Calculations on the (0 1 0) facet of orthorhombic MgCaSi in #62 (8.8 Å thick layer) with DFT (r2SCAN) yield an ionization potential (IP) of 3.4 eV.
With MACE-MPA-0 (machine-learned potential), we obtain for cubic CdZn<sub>3</sub>O<sub>4</sub> in #221 (remark: doubtful: the cell and its end members may not have kept one structure) an energy of mixing ΔE<sub>mix</sub> (reference states: CdO and ZnO, both in space group Fm-3m) of 86.42 meV atom⁻¹.
Calculations on a neutral aluminum-on-indium antisite defect (4-fold site) in ordered InGa0.5Al0.5O3 in Cm (supercell size: 30 atoms, reference: pure elements) with DFT (PBE) (remark: doubtful) yield a defect formation energy of -4.4 eV.
With DFT (PBEsol), we obtain for monoclinic Pt<sub>2</sub>HfSe<sub>5</sub>Te in #8 (remark: without LO-TO splitting) a highest-frequency Γ mode without LO–TO splitting of 248 cm-1.
Calculations on cubic VKRb<sub>2</sub>F<sub>6</sub> in #225 with TPSS (remark: doubtful) yield an average DOS within approximately ±0.4 eV of the Fermi level of 0.384 states/eV per atom and a DOS spin polarization near E<sub>F</sub> of 100 %.
Calculations on the (11-20) facet of layered TiLiO<sub>2</sub> (8.6 Å thick layer) with DFT (LDA) yield a vacuum work function of 3.0 eV.
With DFT (PBE), we obtain for the (1 1 0) facet of B2 AlRu (8.4 Å thick layer) (remark: doubtful: it includes the strain energy of another functional's geometry) a surface energy per unit area of 2.2 J/m^2.
With r2SCAN+D3(BJ), we obtain for monoclinic Sb<sub>4</sub>S<sub>3</sub>Se<sub>3</sub> in #6 a length of lattice vector a of 11.34 Å, a lattice parameter b of 3.912 Å, a lattice constant c of 11.77 Å and a cell angle beta (conventional cell) of 90.99 deg.
Calculations on tetragonal Al<sub>2</sub>BiScO<sub>6</sub> in #132 with DFT (PBEsol) yield a ΔH<sub>f</sub> of -2.7 eV atom⁻¹.
Calculations on a substitutional gallium impurity at the aluminum site in trigonal AlInN<sub>2</sub> in #156 (1 out of 9) with DFT (LDA) yield a substitutional energy of 1.7 eV.
Calculations on the (1 1 1) facet of cubic Fe<sub>3</sub>Ge in #221 (6.2 Å thick layer) with DFT (PBEsol) (remark: doubtful) yield an average DOS within approximately ±0.2 eV of the Fermi level of 0.669 states/eV per atom and a DOS spin polarization near E<sub>F</sub> of -18.84 %.
Calculations on the (0 1 0) facet of orthorhombic SnHfO<sub>4</sub> in #65 (10.2 Å thick layer) with DFT (PBE) (remark: doubtful: it includes the strain energy of another functional's geometry) yield a surface energy per unit area of 1.3 J/m^2.
With HSE06@PBE, we obtain for the (11-20) facet of trigonal ZnMgTe<sub>2</sub> in #156 (8.8 Å thick layer) an ionization potential (IP) of 6.1 eV.
With DFT (PBEsol), we obtain for monoclinic TaTiSi<sub>4</sub> in #12 a V/N of 14 Å³ per atom.
With DFT (r2SCAN), we obtain for tetragonal SnSiC<sub>2</sub> in #115 a crystal density of 5.478 g/cm3, a ⟨d<sub>NN</sub>⟩ of 1.985 Å, an average distance d<sub>avg</sub> from Sn to the 4 nearest atoms of 2.149 Å and an average distance d<sub>avg</sub> from Si to the 4 nearest atoms of 1.930 Å.
Calculations on a neutral Ga-on-In antisite (site 3 of 4) in In4Ga2P3As3 in Cm (36-atom cell, from the pure elements) with r2SCAN+SOC (remark: doubtful: it includes the strain energy of another functional's geometry) yield a defect formation energy of -0.2 eV.
With MACE-MPA-0 (machine-learned potential), we obtain for a substitutional lead impurity at the indium site in a sheet of GaInSe<sub>2</sub> (1 out of 8) a substitutional energy of 0.8 eV.
Calculations on the (010) surface of In2Al2N3As in Cm (8.8 Å film) with DFT (PBEsol) yield an ionization potential (IP) of 5.0 eV.
In the lab, bulk Sb2Se1.5Te1.5 (alloy) shows an optical gap of 0.09 eV (optical properties). With PBE+D3(BJ), we obtain for an atomically thin sheet of orthorhombic Sb<sub>4</sub>Se<sub>3</sub>Te<sub>3</sub> in #31 (1-layer) a theoretical bandgap energy of 0.4 eV.
With MACE-MPA-0 (machine-learned potential), we obtain for trigonal MoW<sub>2</sub>Nb<sub>3</sub> in #156 a V/N of 17 Å³ per atom.
Experiment gives AgBr (Fm-3m) an electronic permittivity of 4.5. Experiment gives AgBr (bromargyrite (halite type), Fm-3m) a refractive index of 2.253 (at 589 nm). Calculations on AgBr in F-43m with DFT (r2SCAN) yield a one-third of the trace of the high-frequency dielectric tensor of 3.985, a zero-frequency electronic refractive index (directional average) of 1.996 and an optical birefringence (extraordinary minus ordinary) of 0.000.
Calculations on the (1 1 0) facet of c-BAs (20.4 Å thick layer) with hybrid DFT (HSE06) yield an ionization potential (IP) of 5.5 eV.
With SevenNet-0 (machine-learned potential), we obtain for tetragonal TaSbO<sub>4</sub>F<sub>2</sub> in #121 (remark: doubtful: the cell and its end members may not have kept one structure) an energy of mixing ΔE<sub>mix</sub> (reference states: TaO<sub>2</sub>F and SbO<sub>2</sub>F, both in space group P42/mmc) of -34.49 meV atom⁻¹.
Calculations on V substituting for Ge in GeSnO4 in Cmmm (1 in 4) with DFT (r2SCAN) yield a total magnetization of the cell of 1 Bohr magnetons.
With DFT (LDA), we obtain for the (0001) facet of hexagonal Sn<sub>3</sub>Pt<sub>2</sub> in #194 (13.0 Å thick layer) a vacuum work function of 4.2 eV.
Calculations on an atomically thin sheet of trigonal ReSSe in #164 (4L) with r2SCAN+rVV10 yield an average DOS within approximately ±0.2 eV of the Fermi level of 0.616 states/eV per atom.
With PET-OMat-S (machine-learned potential), we obtain for the (1 0 0) facet of monoclinic Ni<sub>7</sub>RuSi<sub>4</sub> in #12 (10.1 Å thick layer) a surface energy per unit area of 1.8 J/m^2.
With DFT (LDA), we obtain for orthorhombic FeS<sub>2</sub> a theoretical bandgap energy of 0.7 eV.
With DFT (r2SCAN), we obtain for a substitutional manganese impurity at the scandium site (site 3 of 3) in orthorhombic Sc<sub>3</sub>InN<sub>4</sub> in #25 ((001) biaxial strain ε = +2% (a {10-10} plane of the underlying hexagonal structure), substituted fraction 1/12) a total magnetization of the cell of 4 Bohr magnetons and a largest local spin magnetic moment μ<sub>spin</sub> of 3.372 Bohr magnetons.
With DFT (PBE), we obtain for the (1 0 0) facet of monoclinic Ta<sub>5</sub>ZrC<sub>6</sub> in #12 (9.6 Å thick layer) a ⟨d<sub>NN</sub>⟩ of 2.182 Å, a height difference between the highest and lowest nuclei in the film of 8.042 Å and a closest atom–atom distance of 2.111 Å.
Calculations on rhombohedral GaInPAs in #160 with hybrid DFT (HSE06) yield a theoretical E<sub>g</sub> (direct) of 0.867 eV.
Calculations on the neutral oxygen vacancy (site 1 of 2) in tetragonal NbO<sub>2</sub> in #88 (24 atoms per supercell) with DFT (PBEsol) yield a mean outward NN displacement Δr around the defect of -0.048 Å and a maximum host-atom displacement of 0.248 Å.